DFT results

| Crystal | Space group | Theory | Remark | Result |
|---|---|---|---|---|
| C₁₆H₈S₄Se₄ | P1̄ | r²SCAN+rVV10 | - | elastic stiffness C44 5.8 GPa; elastic stiffness C55 10.0 GPa; elastic stiffness C66 6.5 GPa; elastic stiffness C14 -0.6 GPa; elastic stiffness C15 -3.2 GPa; elastic stiffness C16 2.4 GPa |
| LaBS₃ | C2/m | r²SCAN | - | elastic stiffness C46 6.2 GPa |
| Ca₃Pt₄Zn₄ | Immm | r²SCAN | - | elastic stiffness C44 28.5 GPa; elastic stiffness C55 28.5 GPa; elastic stiffness C66 47.7 GPa |
| Sc₂ZrC₂ | R3̄m | r²SCAN | elastically unstable | elastic stiffness C11 274 GPa; elastic stiffness C12 67.8 GPa; elastic stiffness C13 19.6 GPa; elastic stiffness C33 165 GPa; elastic stiffness C44 -5.6 GPa; elastic stiffness C14 -3.7 GPa |
| YbCo₂Al₈ | Pbam | r²SCAN | - | elastic stiffness C11 212 GPa; elastic stiffness C12 52.7 GPa; elastic stiffness C13 57.3 GPa; elastic stiffness C22 196 GPa; elastic stiffness C23 67.0 GPa; elastic stiffness C33 218 GPa |
| La₂Zn₁₂Al₅ | R3̄m | r²SCAN | - | elastic stiffness C11 145 GPa; elastic stiffness C12 55.1 GPa; elastic stiffness C13 54.7 GPa; elastic stiffness C33 140 GPa; elastic stiffness C44 39.2 GPa; elastic stiffness C14 4.3 GPa |
| Cu2Ga2TeSe3 | C2 | r²SCAN | - | elastic stiffness C46 -0.2 GPa |
| AgTe2Se4 | P-1 | r²SCAN+rVV10 | - | elastic stiffness C44 19.2 GPa; elastic stiffness C55 16.0 GPa; elastic stiffness C66 14.6 GPa; elastic stiffness C14 -3.4 GPa; elastic stiffness C15 -0.2 GPa; elastic stiffness C16 -1.4 GPa |
| Rb₂P₃ | Fmmm | r²SCAN+rVV10 | - | elastic stiffness C44 8.8 GPa; elastic stiffness C55 7.3 GPa; elastic stiffness C66 13.7 GPa |
| K₂Hg₂(SO₃)Cl₄ | P2₁/m | r²SCAN | - | elastic stiffness C11 35.6 GPa; elastic stiffness C12 12.4 GPa; elastic stiffness C13 15.9 GPa; elastic stiffness C22 38.4 GPa; elastic stiffness C23 15.3 GPa; elastic stiffness C33 39.4 GPa |
| SrAgIn₂ | Cmcm | r²SCAN | - | elastic stiffness C44 23.3 GPa; elastic stiffness C55 42.4 GPa; elastic stiffness C66 16.8 GPa |
| ordered La₃SiTe₁.₅S₀.₅ | C2/m | r²SCAN+rVV10 | - | elastic stiffness C46 -10.4 GPa |